First-principles data

Formula, Symmetry, Case, Functional, Result, measured
cubic perovskite CsPbI3, -, pressurized to 1 GPa, HSE06@PBE, theoretical min. direct gap 1.538 eV, -
3C-SiC, F-43m, "biaxially strained by +1.5% in the (001) plane, cell otherwise fixed", PBE, directionally averaged hole effective mass (harmonic mean) 0.544 m_e, "unstrained SiC (3C, F-43m): hole mass = 0.45 m_e"
Al4 B2 N3 P3, P3m1, -, rev-vdW-DF2, V/N 12.4 A^3/atom, -
P1 Ta1, P-6m2, -, vdW-DF-C09, V/N 15.6 A^3/atom, -